Calculated properties

crystal; space group; functional; result
iridium tin germanide (Ir4Sn7Ge); #215; r²SCAN; "middle principal plasma frequency normalised by the highest 1; planar-surface α_s 40 %; T_vis (daylight, 10 nm thick film) 36 %; plasmonic quality factor −ε_1/ε_2 at 633 nm 0.26; 633 nm reflectivity 51 %; variation of reflectance R with polarisation at 633 nm 0 points"
CdSiTe3; #162; r2SCAN+D4; "formation energy ΔE_cp relative to the most competing phases 100 meV atom⁻¹; electronic density of states at the Fermi level N(E_F) 0.76 per eV per atom"